{"formula": "Y4AgAl3", "sg": "P4/mmm", "case": "(110) surface, 12.6 Å film", "xc": "HSE06 hybrid DFT", "average DOS within approximately ±0.2 eV of the Fermi level [states/eV per atom]": 0.500}
{"formula": "Pb4SnS5", "sg": "C2/m", "xc": "DFT (PBEsol)", "G_Hill [GPa]": 32.58, "E_Hill [GPa]": 82.70, "Hill-averaged Poisson ratio": 0.269, "longitudinal sound velocity vl (polycrystalline) [km s⁻¹]": 3.764, "transverse wave speed cT in a polycrystalline solid [km s⁻¹]": 2.115, "Debye temperature from elastic wave velocities [K]": 238.8}
{"formula": "LiTlZnSe2", "sg": "C2/m", "case": "(110) surface, 11.6 Å film", "xc": "HSE06 hybrid DFT", "mean nearest-neighbour (NN) spacing [Å]": 2.530, "slab thickness d between the centres of the outermost atoms [Å]": 11.37, "minimum nearest-neighbour distance [Å]": 2.222}
{"formula": "AsS4Y", "sg": "P-1", "case": "two-dimensional (2D) nanosheet, 1 layer", "xc": "rev-vdW-DF2", "ionization potential [eV]": 6.83}
{"formula": "MgYRh4Sb2", "sg": "R-3m", "case": "(11-20) surface, 8.9 Å film", "xc": "HSE06 hybrid DFT", "vacuum work function [eV]": 3.96}
{"formula": "AgFPbSe", "sg": "P4/nmm", "case": "(100) surface, 4.1 Å film", "xc": "r2SCAN meta-GGA", "ionization potential [eV]": 4.86}
{"formula": "Sc4AgCu2Zn", "sg": "R-3m", "case": "Cd substituting for Cu, 1 in 8", "xc": "HISS", "average DOS within approximately ±0.4 eV of the Fermi level [states/eV per atom]": 0.529}
{"formula": "Ag2Cr2MnS6", "sg": "C2/m", "case": "(010) surface, 10.2 Å film", "xc": "r2SCAN meta-GGA", "net magnetic moment μ [μB/atom]": 0.82}
{"formula": "Mg4Pt2Ag", "sg": "R-3m", "case": "(0001) surface, 14.2 Å film", "xc": "DFT (PBEsol)", "vacuum work function [eV]": 3.24}
{"formula": "Bi2MnSe4", "sg": "I41/amd", "case": "neutral Se antisite on the Bi site, 28-atom cell", "xc": "DFT (PBEsol)", "remark": "doubtful", "total magnetic moment per cell [μB]": 0.129, "largest local magnetic moment (spin contribution) [μB]": 4.076}
{"formula": "CdCs2Pb", "sg": "Cmcm", "case": "K on the Cs site, 25% K", "xc": "HSE06 hybrid DFT", "unit cell dimension a [Å]": 12.02, "b-axis length [Å]": 8.948, "c-axis length [Å]": 6.994, "average bond length at the dopant site (15 nearest neighbors) [Å]": 4.349, "change in cell volume per atom [%]": -4.472}
{"formula": "Mo3Ta", "sg": "P4/mmm", "case": "neutral Ta antisite on the Mo site (site 2 of 4), 32-atom cell", "xc": "HSE06 hybrid DFT", "average DOS within approximately ±0.4 eV of the Fermi level [states/eV per atom]": 0.391}